Crystal, Symmetry, Theory, B0 [GPa]
HgZnS2, Pmc21, vdW-DF-C09, 69
HfAu₅, C2/m, DFT-PBEsol, 167